DFT results

Ruddlesden-Popper Ba4Ti3O10, (001) film at 0% biaxial strain, space group Fmm2 / r²SCAN+rVV10 (remark: not checked against measurements) / mean bond length of Ba: 2.808 Å / shortest bond of Ba: 2.733 Å / effective coordination number of Ba: 10.4 / largest displacement of Ba from its ideal site: 0.09 Å / mean bond length of Ti: 1.967 Å / shortest bond of Ti: 1.873 Å
perovskite BaZrO3 with 1 W substituting for Zr and 1 Ba vacancy per 8 formula units, lowest arrangement found, stress-free, space group R3m / r²SCAN+rVV10 (remark: not checked against measurements) / mean bond length of Ba: 2.921 Å / shortest bond of Ba: 2.772 Å / effective coordination number of Ba: 11.8 / largest displacement of Ba from its ideal site: 0.10 Å / mean bond length of Zr: 2.093 Å / shortest bond of Zr: 2.056 Å